Within ωB97M-V/SMD//B3LYP-D4, the Si-H bond cleavage of cluster Si(GeH3)3-H (SiGe model) by HF2⁻(aq) with NH4⁺(aq) (3 further explicit waters, etchant at 1 mol/L, its parts already together, associative path) (remark: this method missed its lab check) is found to have an electronic part (gas phase) of the Gibbs activation barrier at 25 °C of 47.7 kJ/mol, a continuum solvation contribution to ΔG‡ at 25 °C of -7.9 kJ/mol, a ΔZPE‡ at 25 °C of -2.3 kJ/mol, a thermal enthalpy term in the activation free energy at 25 °C of 2.5 kJ/mol and a −TΔ‡S (25 °C) of 48.7 kJ/mol. Within DFT-r2SCAN, a Ga atom (bonded to 5 O; 3.06 Å from the defect) at interstitial H (charge -1; as a hydroxyl; nearest metals Ga at 2.4 Å, Ga at 2.4 Å, Ga at 2.5 Å, In at 2.6 Å and Ga at 3.1 Å) in a-InGaO (In:Ga = 1:2) (remark: not checked against measurements; a learned potential made the glass; metals trap two of the electrons, and in HSE06 such forms are almost never as stable as charge +1; includes a lasting rearrangement of the glass; without the cell's charged background, about 0.2 eV higher per unit of positive charge; with the core hole its sign may differ) is found to have an initial-state ΔBE(Ga 1s) vs. the Ga mean in the defect-free film of -0.50 eV and a defect-induced initial-state shift in the Ga 1s binding energy of the same atom of -0.04 eV. Within DFT-r2SCAN, Cu substituting for Al at the coincidence θ-CuAl2–TaN interface (Al-terminated CuAl2(001), Ta-terminated WC-type TaN(0001)) (one antisite atom per 1.08 nm², matched at 3:15 surface cells, rotated by 15°, TaN strained by 0.1% and -3.7%) (remark: this method missed its lab check; an idealized interface, with no sites tried inside the TaN; the host has moments that may be an artifact; the conductor would break within itself first; the fracture surfaces are metastable) is found to have a Rice–Wang change in the work of separation per antisite atom on the CuAl2 fracture surface (negative if embrittling) of -0.58 eV and a change in the work of separation per unit area for an antisite atom on the CuAl2 fracture surface of -0.09 J/m2. The Sc–vacancy complex (Sc_Si–Va_C) in 4H-CSi (4H polytype, charge -2, spin 1/2, on the hexagonal site of C and the quasi-cubic site of Si, about Cs symmetry, nucleus: Si with 3 C at 1.91 to 1.92 Å, 2.67 Å from the atom with the most spin) was studied in DFT-HSE06 (remark: the isotropic part lacks core polarization), where its Si-29 contact hyperfine constant equals 26.1 MHz and its b(²⁹Si) (A∥ = a + 2b) equals 1.01 MHz.